Computed values

Co4AlSiO8 [F-43m], -1.2% uniaxial strain along [111]; DFT (PBE); net magnetic moment μ: 0.93 μB per atom
CrTaO4 [Pmn21], spins alternating (001) planes; DFT (r2SCAN); net magnetic moment μ: 0.00 μB per atom
V4BaCs2O12 [No. 123]; DFT (r2SCAN); net magnetic moment μ: 0.00 μB per atom
LuYCo4 [F-43m], +2% uniaxial strain along [110], other dimensions held; DFT (PBE); net magnetic moment μ: 0.63 μB per atom